DFT results

Within r²SCAN+rVV10, the 2D heterostructure BiTeCl/WSeS is found to have a binding energy E_b of 12.3 meV/Å^2, an interlayer distance d of 3.32 Å and an interface dipole barrier of 0.00414 eV.

Within r²SCAN+rVV10, cubic Al(110)/orthorhombic MgGeN2(010), coincidence cell 2 (remark: this method failed a lab check: work of separation) is found to have a work of separation W_sep of 2.04 J/m^2.

Within r²SCAN+rVV10, Ima2 Ca2Al2O5(010) on P42/mnm TiO2(101) is found to have a work of separation W_sep of 1.82 J/m^2, a shortest distance across the interface of 1.80 Å and a potential step due to the interface dipole of -0.791 eV.

the rhombohedral RbYS2(10-14)/orthorhombic BaTiO3(010) heterointerface was studied in r²SCAN+rVV10 with HSE06 band edges, where its valence band lineup (RbYS2 measured from BaTiO3) equals 2.06 eV and its conduction band lineup (RbYS2 measured from BaTiO3) equals 1.77 eV.

Within r²SCAN+rVV10 with HSE06 band edges, a film of Cd(0001) on CaWO4(001) (scheelite type) is found to have an n-type SBH of 0.874 eV.

Within r²SCAN+rVV10 with HSE06 band edges, the orthorhombic SiS2(010)/orthorhombic AlInN2(100) [wurtzite (11-20)] heterointerface is found to have a valence band lineup (SiS2 measured from AlInN2) of -1.27 eV and a conduction band lineup (SiS2 measured from AlInN2) of 0.0923 eV.

the orthorhombic CaMnO3(010)/orthorhombic ZnGeN2(010) heterointerface was studied in r²SCAN+rVV10 with HSE06 band edges, where its valence band lineup (CaMnO3 measured from ZnGeN2) equals -0.511 eV and its conduction band lineup (CaMnO3 measured from ZnGeN2) equals -1.87 eV.

Within r²SCAN+rVV10, CrB in Cmcm (partner: Zn(0001), face: (0 0 1)) is found to have a DFT (r2SCAN+rVV10) work of adhesion to the zinc (0001) surface of 2.69 J/m^2.